Calculated properties

[PET-OMat-S (machine-learned potential)] PtIn2 (Fm-3m), -1% biaxial strain in the (001) plane (remark: without LO-TO splitting): highest-frequency Γ mode without LO–TO splitting = 131 cm^-1